Compound, Case, Method, Remark, Result
am-InGaZnO₄, "Zn atom (neighbours O at 1.98, 2.03, 2.04 and 2.14 Å; H at 1.71 Å; nearest metal Ga at 2.84 Å; 1.71 Å from the defect) at interstitial H (charge -1; as H on metal; nearest metals Zn at 1.7 Å, Ga at 1.8 Å, Zn at 2.7 Å, Ga at 2.9 Å and Zn at 3.0 Å)", r²SCAN, "not checked against measurements; a learned potential made the glass; usually not the lowest form at this charge; without the cell's charged background, about 0.2 eV higher per unit of positive charge; with the core hole its sign may differ", initial-state chemical shift of the Zn 1s binding energy from its mean in the defect-free film 0.17 eV; initial-state ΔBE(Zn 1s) vs. the same atom without the defect -0.14 eV
bare Ru(0001) slab, "(cyclopentadienyl)tris(dimethylamido)hafnium adsorbed on a full inhibitor layer of ethanol (bound by EtOH → C2H5O* + ½ H2; 5.7 per nm²), cell footprint 1.57 nm²", r²SCAN+rVV10, -, shortest H(molecule)–H(inhibitor) distance 2.23 Å; height of the precursor's Hf relative to the undisturbed layer's topmost non-H atom 3.6 Å; total Bader charge of the adsorbed molecule 0.01 e
amorphous SiO₂ with 4.1 OH/nm², "reaction [C2H3O2]* + Ru(EtCp)(NC4H4) → EtCp* + [C2H3O2]Ru(NC4H4) (Ru(EtCp)(NC4H4) = (ethylcyclopentadienyl)(pyrrolyl)ruthenium) at a full inhibitor layer of acetic acid (bound by AcOH + OH* → C2H3O2* + H2O; 3.4 per nm²), less one molecule per cell,, cell footprint 1.45 nm²", HSE06-D3(BJ)//r²SCAN+rVV10, not checked against measurements; one patch of a glass that a learned potential made; the slab has a lower form, "reaction energy from the separated reactants to the adsorbed products 1.56 eV; ΔE, separated reactants → separated products 2.92 eV"
free-standing (001) slab of polar orthorhombic (Pca21) HfO₂ with 6 cation layers, "polarization along c, per 26 Å² cell: 3 H₂O on each side, 1 H⁺ removed from the positive side and added to the negative side", one-shot HSE06 on r²SCAN+rVV10 orbitals and geometries, not checked against measurements; the lowest empty level may be a vacuum state; some molecules are loosely bound and turn easily; sensitive to the arrangement of H; the k-mesh can miss a band edge, EA of the positively polarized surface 1.71 eV; EA (negative polar face) 0.59 eV; computed band-gap energy (counting any surface states) 5.4 eV
"Si(100)-(2×1), with one H on each dimer atom", "reaction SiCl4 → SiCl3* + Cl* (opening one of the surface's Si-Si bonds), 1.18 nm² cell, gas at 10 Pa", transition-state theory on r²SCAN+rVV10, this method missed its lab check on sticking probabilities; other bonds change too; with estimated vibrations, "lg(A/s⁻¹) for the forward reaction of the adsorbed reactant, T = 250 °C 12.0; log10(k/s⁻¹) from the adsorbed state at 250 °C -8.2"